{"formula": "rhombohedral Ca₃ScCoO₆", "sg": "R3̄c", "case": "zinc substitutional on cobalt, site fraction 1/4", "xc": "hybrid DFT (HSE06)", "calculated highest occupied to lowest unoccupied eigenvalue gap [eV]": 1.693, "total spin magnetic moment of the cell [Bohr magnetons]": 1, "largest on-site spin moment [Bohr magnetons]": 1.026}
{"formula": "rhombohedral BiCrF₆", "sg": "R3̄", "case": "neutral bismuth vacancy defect, supercell of 32 atoms", "xc": "hybrid DFT (HSE06)", "calculated highest occupied to lowest unoccupied eigenvalue gap [eV]": 2.762, "total spin magnetic moment of the cell [Bohr magnetons]": 9, "largest on-site spin moment [Bohr magnetons]": 2.856}
{"formula": "tetragonal RbLaMo₂O₈", "sg": "P4/nnc", "case": "neutral molybdenum vacancy defect, supercell of 24 atoms", "xc": "DFT (r2SCAN)", "calculated highest occupied to lowest unoccupied eigenvalue gap [eV]": 0.758}
{"formula": "alpha-germanium nitride", "case": "cobalt substitutional on germanium (site 1 of 2), site fraction 1/12", "xc": "hybrid DFT (HSE06)", "calculated highest occupied to lowest unoccupied eigenvalue gap [eV]": 0.817, "total spin magnetic moment of the cell [Bohr magnetons]": 3, "largest on-site spin moment [Bohr magnetons]": 2.580}
{"formula": "pyrite-type palladium pernitride", "case": "chromium substitutional on palladium, site fraction 1/16", "xc": "M06-SX", "remark": "doubtful: the moment doesn't fit the electron count, so bands are partly filled on this k-mesh", "calculated highest occupied to lowest unoccupied eigenvalue gap [eV]": 0.000, "total spin magnetic moment of the cell [Bohr magnetons]": 3, "largest on-site spin moment [Bohr magnetons]": 3.375}
{"formula": "tetragonal ordered Sn₀.₂₅Ge₀.₅Si₀.₂₅Se₂", "sg": "P4̄", "case": "arsenic substitutional on selenium (next to 1 Ge and 1 Si), site fraction 1/16", "xc": "DFT-PBEsol", "calculated highest occupied to lowest unoccupied eigenvalue gap [eV]": 0.245}
{"formula": "Cd2Hg3S3Se2", "sg": "Imm2", "case": "As substituting for Se (site 2 of 2), 1 in 6", "xc": "DFT-PBEsol", "calculated highest occupied to lowest unoccupied eigenvalue gap [eV]": 0.000}
{"formula": "rhombohedral gallium(II) sulfide (GaS)", "sg": "R3̄m", "case": "chromium substitutional on sulfur, 25% Cr doping", "xc": "hybrid DFT (HSE06)", "remark": "doubtful: the moment doesn't fit the electron count, so bands are partly filled on this k-mesh", "calculated highest occupied to lowest unoccupied eigenvalue gap [eV]": 0.000, "total spin magnetic moment of the cell [Bohr magnetons]": 2.8, "largest on-site spin moment [Bohr magnetons]": 3.066}